First-principles data

- wurtzite ZnO with 8.33% Be on the cation sublattice, zero stress, one Zn44Be4O48 special quasirandom structure (SQS), single-domain: r2SCAN+rVV10 (remark: not checked against measurements) elastic constant C11 221 GPa, elastic constant C12 133 GPa, elastic constant C13 118 GPa, elastic constant C33 234 GPa, elastic constant C44 41 GPa
- gaseous (cyclopentadienyl)tris(dimethylamido)hafnium (HfCp(NMe2)3), C atom (bonded to H, 2 C and Hf; one of 5 alike), one molecule in free space: HSE06 ΔSCF on r2SCAN+rVV10 geometries (remark: its lab check passed, but lacked some of these elements) E_B(C 1s) (E_vac = 0, calibrated to one experimental line) 290.04 eV, C 1s XPS peak shift in binding energy, referenced to C with 4 bonded H neighbours in CH4 vapour -0.80 eV
- ZnO, nitrogen-nitrogen pair (N_O–N_O), charge-state-specific ground-state geometry: DFT-r2SCAN (remark: the pair may not be bound; not checked against measurements) ΔV_rel (q = -2, E_F = E_V) 1.1 Å3, relaxation volume in charge state -2 with the Fermi level at the conduction band minimum -2.2 Å3, linear strain dependence of the formation energy under in-plane biaxial tension on (001), defect charge -2, Fermi level pinned at the valence band edge 4 meV/%, rate of change of the formation energy with uniaxial-stress tensile strain along [100], q = -2, Fermi energy at the valence band edge, lowest value over orientations -6 meV/%, strain coefficient of the formation energy (tension positive) for uniaxial loading along [100] with free lateral relaxation, most positive over orientations, charge -2, Fermi level at E_V 5 meV/%
- CH4 on CH3-passivated amorphous SiO2 with 4.1 Si-bound CH3 groups per square nanometre, 0.69 intact molecules per nm²: HSE06-D3//r2SCAN+rVV10 (remark: not checked against measurements; one small patch, and a learned potential made the glass) ΔE_ads (negative means binding) -0.25 eV
- an isolated pair of neutral Ar and Ga atoms, lowest electronic state found, head-on collision, by centre-of-mass energy: scalar-relativistic ωB97M-V (remark: not checked against measurements) distance of closest approach at 1000 eV 0.513 Å, distance of closest approach at 3000 eV 0.3409 Å
- aqueous Si-Si cleavage reaction between HF and the Si(SiH3)2(OH)-SiH3 cluster model of silicon, 6 extra explicit H2O, [etchant] = 1 M, associative pathway: ωB97M-V/C-PCM//B3LYP-D4 (remark: this method missed its lab check; the change with temperature is unreliable) per-bond log10 TST rate (rate in s⁻¹) for 1 M etchant at T = 80 °C -4.5
- bare Rh(111), reacted dicobalt hexacarbonyl tert-butylacetylene (split into C10H10Co2O4 (on Rh) and 2 × CO (on Rh)), coverage 1.01 per nm²: r2SCAN on r2SCAN+rVV10 geometries (remark: other products may be lower) work function of the adsorbate-covered surface 5.54 eV
- amorphous MoO3 with 4.1 OH per nm² (a model of molybdenum's native oxide), carrying the product of Mo(CO)6 → Mo(CO)5* + CO, H2 adsorbed, surface cell area 1.46 nm², p = 10 Pa: transition-state theory on HSE06-D3(BJ)//r2SCAN+rVV10 (remark: not checked against measurements; one patch of a glass that a learned potential made; the precursor's own reaction is doubtful) log10(θ) at adsorption-desorption equilibrium for the intact molecule, 250 °C, reactions ignored -7.3
- HfZrO4 [Pc], F on O's site next to interstitial H, polar orthorhombic phase, Hf and Zr in alternate (001) planes, charge +1, spin 1/2, on the O site with 1 Hf and 2 Zr at a mean 2.11 Å, about C1 symmetry: r2SCAN on HSE06 geometries (remark: this charge is never the stable one) sum of F atomic spin populations 0.01 electrons, sum of H atomic spin populations 0.00 electrons, sum of Hf atomic spin populations 0.15 electrons, sum of O atomic spin populations 0.29 electrons, sum of Zr atomic spin populations 0.55 electrons
- benzotriazole adsorbed on bare anatase TiO2(101), 0.86 intact molecules per nm²: ωB97M-V//r2SCAN+rVV10 ΔE_ads (negative means binding) -1.38 eV
- aqueous reaction H3PO4 + Si(OH)3(OSiF(OH)2) → SiF(OH)2(OP(O)(OH)2) + Si(OH)4, 1 M undissociated species in pure water, implicit solvent only: LC-ωPBE-D3(BJ)/SMD//B3LYP-D4 (remark: checked against only a few measurements) Δ_rG(25 °C) 15.0 kJ/mol
- amorphous In-Ga-Zn oxide (In:Ga:Zn = 2:2:1), O atom (bonded to 1 In and 2 Ga at 1.83 to 2.16 Å), defect-free, quenched sample 6: HSE06 on r2SCAN geometries (remark: such values missed their lab check; a learned potential made the glass) ¹⁷O quadrupolar coupling constant C_Q 3.83 MHz